DFT results

r²SCAN gives orthorhombic Cs4U2V2O13 (cesium uranium vanadium oxide) (No. 59) an energy of formation of -2.8 eV per atom.
r2SCAN+rVV10 predicts that Ca3Ce2ThAs6 (C2/m) has an energy of formation of -1.5 eV per atom.
r²SCAN predicts that hexagonal CeRu3Si2 (cerium ruthenium silicide) (No. 191) has an energy of formation of -0.7 eV per atom.
r2SCAN+U gives monoclinic Sr2NiPtO6 (strontium nickel platinum oxide) (No. 8) an energy of formation of -1.8 eV per atom.
r²SCAN gives hexagonal Ba-Sr compound Ba3Sr (No. 187) an energy of formation of 0.0 eV per atom.
r²SCAN gives orthorhombic Fe-Ir-Pt compound Fe2IrPt2 (No. 71) an energy of formation of -0.2 eV per atom.
r²SCAN gives orthorhombic LaHf4N6 (lanthanum hafnium nitride) (No. 63) an energy of formation of -1.9 eV per atom.
r²SCAN gives monoclinic KAgBe2F6 (potassium silver beryllium fluoride) (No. 15) an energy of formation of -3.0 eV per atom.
r²SCAN predicts that monoclinic Cs2Tl2PtO6 (cesium thallium platinum oxide) (No. 12) has an energy of formation of -1.0 eV per atom.
r²SCAN gives monoclinic PdSb (palladium antimonide) (No. 11) an energy of formation of -0.3 eV per atom.
r²SCAN gives orthorhombic PuRuSi (plutonium ruthenium silicide) (No. 62) an energy of formation of -0.7 eV per atom.
r2SCAN+rVV10 predicts that hexagonal KFrPo2 (No. 187) has an energy of formation of -0.8 eV per atom.
r²SCAN predicts that TiFeGa2 (P4/mmm) has an energy of formation of -0.4 eV per atom.
r2SCAN+U predicts that trigonal SrCoPuO6 (strontium cobalt plutonium oxide) (No. 163) has an energy of formation of -2.3 eV per atom.
r2SCAN+rVV10 predicts that orthorhombic AgGa4Te7 (silver gallium telluride) (No. 31) has an energy of formation of -0.2 eV per atom.
r²SCAN gives V4MnGa (P4/mmm) an energy of formation of -0.2 eV per atom.
r²SCAN predicts that orthorhombic Ca6SnGe2 (calcium tin germanide) (No. 71) has an energy of formation of -0.6 eV per atom.
r²SCAN predicts that monoclinic BaZnSe2O6 (No. 14) has an energy of formation of -1.6 eV per atom.
r²SCAN gives monoclinic Sr2EuMoO6 (strontium europium molybdenum oxide) (No. 14) an energy of formation of -2.9 eV per atom.
r²SCAN gives monoclinic Ba-Sr compound Ba7Sr6 (No. 8) an energy of formation of 0.1 eV per atom.
r2SCAN+rVV10 gives orthorhombic In6Br5Cl (No. 71) an energy of formation of -0.7 eV per atom.
r2SCAN+rVV10 gives rhombohedral IrTe6Br3 (No. 167) an energy of formation of -0.3 eV per atom.
r²SCAN gives monoclinic La2WCrC3 (lanthanum tungsten chromium carbide) (No. 8) an energy of formation of -0.2 eV per atom.
r²SCAN gives Zr2In9 (P-3m1) an energy of formation of -0.2 eV per atom.
r2SCAN+U predicts that Na2VCl6 (P21/c) has an energy of formation of -1.6 eV per atom.
r2SCAN+rVV10 predicts that monoclinic Tl3Sr2US6 (thallium strontium uranium sulfide) (No. 12) has an energy of formation of -1.5 eV per atom.
r²SCAN gives rhombohedral Sr-Mg-Ag-Sn compound SrMg2Ag2Sn2 (No. 166) an energy of formation of -0.4 eV per atom.
r²SCAN gives monoclinic Pd-Zn compound Pd5Zn (No. 12) an energy of formation of -0.2 eV per atom.
r²SCAN gives tetragonal Hf-Nb-Zn compound Hf3NbZn2 (No. 123) an energy of formation of -0.1 eV per atom.
r²SCAN gives Ca2InRuO6 (C2/m) an energy of formation of -2.2 eV per atom.
r2SCAN+rVV10 gives Sr2CuO2ICl (I4mm) an energy of formation of -2.2 eV per atom.
r²SCAN gives PdCu3Au2 (Cmmm) an energy of formation of -0.1 eV per atom.